Simulation summary

Crystal & Symmetry & System & measured & Method & Remark & Result \\
\hline
alpha-Sn & Fd-3m & Cr substituting for Sn, 1 in 32 & - & r²SCAN+rVV10 & doubtful & spin polarisation near the Fermi level 28.55 %; net spin moment of the cell 3.086 μB \\
Mg$_{3}$Pd$_{2}$In & #123 & - & - & r²SCAN+SOC & - & formation energy -0.55 eV per atom \\
AgAuCuGa2 & Fmm2 & - & - & r2SCAN & - & volume 15.9 Å³ per atom \\
MnFePdNi & #156 & (11-20) surface, 7.7 Å film & - & HSE06 & - & calculated band gap 0.00 eV \\
In$_{2}$AlAs$_{3}$ & #44 & (010) surface, 6.3 Å film & - & HSE06@PBE & - & calculated smallest direct gap 1.558 eV \\
anticotunnite Li$_{2}$O & - & (001) surface, 11.7 Å film & - & rev-vdW-DF2 & - & ionization potential 4.12 eV \\
ZrVS$_{2}$Se$_{2}$ & #164 & - & - & rev-vdW-DF2 & - & density of states within about 0.4 eV of the Fermi level 0.446 states/eV per atom; spin polarisation near the Fermi level 51.31 %; largest spin moment on one atom 1.098 μB \\
CsMnBr$_{3}$ & #194 & (10-10) surface, 6.5 Å film & - & HSE06 & not the ground state & surface energy 0.08 J/m² \\
Cu2HfS3 & P21/m & (100) surface, 6.0 Å film & - & rev-vdW-DF2 & doubtful: it includes the strain energy of another functional's geometry & surface energy 0.42 J/m² \\
Au$_{3}$Ag$_{2}$In & #187 & neutral In$_{Ag}$ center, 24-atom cell & - & vdW-DF-cx & - & density of states within about 0.4 eV of the Fermi level 0.282 states/eV per atom \\
Hf2Zr2S3Se5 & P1 & - & - & r²SCAN+D3(BJ)-ATM & - & calculated widest gap near the Fermi level 0.610 eV; calculated gap between filled and empty levels 0.610 eV \\
Li6AsPS2Se6 & Cm & - & - & HSE06 & - & volume 22.5 Å³ per atom \\
BaOsF$_{6}$ & #166 & (11-20) surface, 11.3 Å film & - & r²SCAN+rVV10 & - & largest spin moment on one atom 1.183 μB \\
Sn$_{5}$Ge$_{7}$ & #115 & In$_{Ge}$ center (site 4 of 4), 1 in 14 & - & HSE06 & - & density of states within about 0.4 eV of the Fermi level 0.117 states/eV per atom \\
TaNbC & #156 & - & - & r2SCAN & - & density of states within about 0.2 eV of the Fermi level 0.255 states/eV per atom \\
Au$_{3}$Bi$_{5}$Sb & #157 & (10-10) surface, 17.6 Å film & - & PBEsol & - & calculated band gap 0.00 eV \\
Pt4Ag5 & I4/mmm & Cu substituting for Pt, 1 in 12 & - & HSE06 & - & density of states within about 0.4 eV of the Fermi level 0.356 states/eV per atom \\
CeRuSiH & #129 & (100) surface, 8.3 Å film & - & BEEF-vdW & - & density of states within about 0.2 eV of the Fermi level 1.318 states/eV per atom; spin polarisation near the Fermi level 55.42 %; largest spin moment on one atom 0.673 μB \\
ZrNi$_{3}$Zn$_{2}$ & #164 & (10-10) surface, 10.8 Å film & - & PBEsol & - & work function 4.15 eV \\
CsSrCO$_{3}$F & #38 & K$_{Sr}$ center, 1 in 4 & - & WC & doubtful: it includes the strain energy of another functional's geometry & substitution energy 4.63 eV \\
Ti2Ni & - & (101) film, about 14 Å thick ({310} on the underlying cubic axes), with Sc for the outermost Ti & - & r2SCAN & - & density of states within about 0.2 eV of the Fermi level 0.857 states/eV per atom \\
Mg$_{3}$Si$_{2}$ & #127 & - & - & HSE03 & - & density of states within about 0.4 eV of the Fermi level 0.236 states/eV per atom \\
Cd$_{3}$Hg$_{2}$Se$_{2}$Te$_{3}$ & #8 & In$_{Cd}$ center (next to 4 Te), 1 in 9 & - & LAK & - & calculated gap between filled and empty levels 0.000 eV \\
Ti$_{5}$WGe$_{2}$Si$_{2}$ & #65 & (100) surface, 5.3 Å film & - & PBEsol & - & work function 3.91 eV \\
SrHfV$_{2}$O$_{8}$ & #164 & neutral vanadium interstitial, 36-atom cell, from the pure elements & - & LDA & doubtful: it includes the strain energy of another functional's geometry & formation energy 2.24 eV \\
MgCdZn$_{3}$Te$_{5}$ & #8 & (010) surface, 4.4 Å film & - & WC & - & calculated band gap 2.66 eV \\
TaZrS$_{4}$ & #10 & P$_{S}$ center (next to 2 Ta and 1 Zr), 1 in 16 & - & r2SCAN & doubtful: the average over energy may be far from the value at the Fermi level itself, and can even change the other way & density of states within about 0.4 eV of the Fermi level 0.343 states/eV per atom \\
RhIn$_{2}$ & #189 & - & - & PET-OMAD-S (machine-learned potential) & - & elastic constant C44 43.27 GPa; Poisson's ratio (Hill average) 0.379; longitudinal speed of sound in a polycrystal 3.846 km/s; transverse speed of sound in a polycrystal 1.699 km/s; elastic Debye temperature 215.3 K \\
Zr$_{2}$InN & #194 & - & a = 3.27, c = 14.83 Å (MAX phase), density 7.53 g/cm³ (hexagonal, X-ray density) & r2SCAN & - & lattice constant a 3.287 Å; lattice constant c 14.95 Å; density 7.393 g/cm³; mean distance to the nearest neighbour 2.488 Å; mean distance from In to its 12 nearest neighbours 3.205 Å \\
NbRh$_{2}$Al$_{3}$ & #123 & - & - & PET-OMat-S (machine-learned potential) & - & formation energy -0.81 eV per atom \\
MnGa2S4 & R3m & sheet, 2 layers & - & r2SCAN & - & density of states within about 0.2 eV of the Fermi level 0.207 states/eV per atom; spin polarisation near the Fermi level 24.98 %; largest spin moment on one atom 4.160 μB \\
BaBePH & #156 & (11-20) surface, 9.9 Å film & - & vdW-DF3-opt1 & doubtful: it includes the strain energy of another functional's geometry & surface energy 0.75 J/m² \\